Simulation summary

r2SCAN+rVV10 predicts that the ligand transfer F* + HI → I* + HF, which hands I to a top Al atom (originally bonded to 5 F) on five-coordinate site of α-AlF3(01-12) (lateral cell area of 1.92 nm²) has a change in zero-point energy on adsorption, before reaction of 0.05 eV and a ZPVE correction to ΔE_rxn (separated products relative to separated reactants) of 0.05 eV.
r2SCAN+rVV10 predicts that the etch step ClF(g) → Cl (on the site's neighbour Si and a further Si) + F (on the site's own Si), with the surface's Si-Si parted, and Si-Cl formed (the first reaction of ClF near the Si-Si dimer bond of (*Si)2(*SiCl)SiCl) on Cl-terminated Si(100)-(2×1) (one Cl per dimer atom) (periodic slab with a lateral area of 1.18 nm²) has a vibrational zero-point correction to ΔE_ads of the unreacted molecule of 0.02 eV.
r2SCAN+rVV10 predicts that the reaction O-H* + ZrCl4 → O-ZrCl3* + HCl (first ligand exchange) on hydroxylated wurtzite ZnO(0001), with 5.6 bridging OH per nm² (1.08 nm² cell) (remark: a more strongly bound state lies off this path; the polar slab has an unscreened field) has a zero-point vibrational contribution to ΔE_ads in the pre-reaction state of 0.06 eV.
r2SCAN+rVV10 predicts that the reaction O-Ta(NMe2)4* + NH3 → O-Ta(NH2)(NMe2)3* + HNMe2 (co-reactant's ligand exchange; following O-H* + Ta(NMe2)5 → O-Ta(NMe2)4* + HNMe2; the grafted Ta is bonded to one O of the surface) on low-cristobalite SiO2(101) with 4.9 single silanol groups per square nanometre (1.63 nm² slab cell) has a zero-point vibrational contribution to ΔE_ads in the pre-reaction state of 0.12 eV and a ZPE(separated products) − ZPE(separated reactants) of 0.13 eV.
r2SCAN+rVV10 predicts that the reaction SiMe3(NMe2) → SiMe3* + NMe2* (dissociative adsorption) on clean (0001) surface of Co (0.84 nm² slab cell) has a zero-point vibrational contribution to ΔE_ads in the pre-reaction state of -0.01 eV and a ZPE(product) − ZPE(separated reactants) of -0.06 eV.
r2SCAN+rVV10 gives the ligand transfer O* + NbCl5 → O-NbCl4* + Cl*, which hands Cl to a top Mg atom (originally bonded to 5 O) on bare MgO(100) (1.41 nm² cell) a change in zero-point energy on adsorption, before reaction of 0.01 eV.
r2SCAN+rVV10 predicts that the reaction O-H* + SiH3(NiPr2) → O-SiH3* + HNiPr2 (first ligand exchange) on hydroxylated rutile SnO2(110) at terminal and bridging OH coverages of 4.7 and 4.7 per nm² (1.29 nm² slab cell) (remark: sensitive to the slab's thickness) has a zero-point vibrational contribution to ΔE_ads in the pre-reaction state of 0.00 eV.
r2SCAN+rVV10 predicts that the reaction MeOH → OMe* + H* (dissociative adsorption) on bare GaN film surface, (10-10) orientation (0.99 nm² slab cell) has a zero-point vibrational contribution to ΔE_ads in the pre-reaction state of 0.08 eV and a ZPE(product) − ZPE(separated reactants) of 0.04 eV.